Computed values

Task: estimate the r2SCAN on r2SCAN+rVV10 geometries result for a C atom (bonded to 3 H and N; C-N 1.45 Å; one of 3 alike) of intact adsorbed Hf(NEtMe)4 on dehydrated amorphous SiO<sub>2</sub> with strained, exposed Si sites and 1.4 free OH/nm² (adsorbed at a surface density of 0.69 × 10¹⁴ per cm²) (remark: one small patch, and a learned potential made the glass; the surface is metastable, as it has a lower form; at best metastable, as a reacted form is lower).
Answer: ground-state Bader charge of C 0.37 e, final-state Bader charge of C, including the core-hole charge -0.76 e, ΔN<sub>Bader</sub> of the adsorbate (core-hole state minus ground state, overestimates charge transfer) 0.11 and highest minus lowest initial-state C 1s core-level shift (CLS) among like atoms 0.17 eV